Computed values

ScYAl2O6 in P-3m1 (-3% biaxial strain in the (0001) plane, other dimensions held) was studied in GLLB-SC, where its hole effective mass m$_h$* harmonically averaged over directions equals 1.313 mₑ.
rhombohedral Li$_2$Au in R3m was studied in PW91, where its density of electronic states g(E) within roughly 0.2 eV on either side of the Fermi level equals 0.351 states/eV per atom and its mean Fermi speed equals 8.222 10⁵ m/s.
LaBi2FeO6 in R3 was studied in LAK, where its highest spin moment of any atom equals 4.122 μ_B.
tetragonal SnGe$_2$Te$_3$ in P4/mmm was studied in DFT-r2SCAN, where its atomic volume equals 29 Å3/atom.
Within MS2, InScO3 in P3m1 is found to have a computed band gap of 2.4 eV.
Within LAK, tetragonal BaAl$_2$ZrSe$_6$ in I-42m (remark: doubtful: it includes the strain energy of another functional's geometry) is found to have a formation energy of -1.0 eV atom⁻¹.
Within DFT-PBE, orthorhombic Mg$_3$HgO$_4$ in Cmmm (remark: without LO-TO splitting) is found to have a highest-frequency Γ mode without LO–TO splitting of 545 cm^-1.
Within revPBE, C15 TaV$_2$ (biaxially strained by +3.6% in the (001) plane) is found to have a density of electronic states g(E) within roughly 0.2 eV on either side of the Fermi level of 1.231 states/eV per atom, an energy relative to the unstrained structure of 22.55 meV per atom and a mean biaxial stress (tension positive) of 7.056 GPa.